DFT results

EAM (force field) gives Mo2Ag2NiAl3 (P4mm) a lowest optical phonon frequency at Γ (imaginary shown as negative) of 93.16 1/cm. PET-OMat-S (machine-learned potential) gives MgLa2FeO6 (C2/m) a lowest optical phonon frequency at Γ (imaginary shown as negative) of 87.78 1/cm. DFT-HSE06 predicts that NbIrCu4 (F-43m) has a lowest optical phonon frequency at Γ (imaginary shown as negative) of 87.42 1/cm. DFT-PBEsol predicts that Ba2MgCd4Al3 (P-4m2) has a lowest optical phonon frequency at Γ (imaginary shown as negative) of 55.37 1/cm. MACE-MPA-0 (machine-learned potential) gives Cu4Zn3 (I4/mmm) a lowest optical phonon frequency at Γ (imaginary shown as negative) of 86.16 1/cm. DFT-PBEsol predicts that InGa2Al3N6 (P3m1) ((0001) in-plane biaxial strain of -2.25%, no out-of-plane cell relaxation) has a lowest optical phonon frequency at Γ (imaginary shown as negative) of 66.74 1/cm. DFT-PBEsol predicts that ordered Rb0.5Li0.5AgSe (C2/m) has a lowest optical phonon frequency at Γ (imaginary shown as negative) of 35.83 1/cm, a one-third of the trace of the high-frequency dielectric tensor of 4.663 and a direction-averaged n(0) of 2.159. PET-OMat-S (machine-learned potential) predicts that Y2IrCo (P4/mmm) has a lowest optical phonon frequency at Γ (imaginary shown as negative) of 92.29 1/cm. PET-OMat-S (machine-learned potential) predicts that Sr2CaB2Se6 (C2/m) has a lowest optical phonon frequency at Γ (imaginary shown as negative) of -51.51 1/cm. DFT-r2SCAN predicts that Ga2AlAs3 (I-4m2) (ε_biax = -1.2% in the (001) plane) has a lowest optical phonon frequency at Γ (imaginary shown as negative) of 76.20 1/cm. PET-OMat-S+D3(BJ) (machine-learned potential) gives triclinic tetrathiafulvalene (C6H4S4) (external pressure of 1 GPa) a lowest optical phonon frequency at Γ (imaginary shown as negative) of 26.43 1/cm. rVV10 predicts that VPd3 (P6_3/mmc) has a lowest optical phonon frequency at Γ (imaginary shown as negative) of 58.78 1/cm.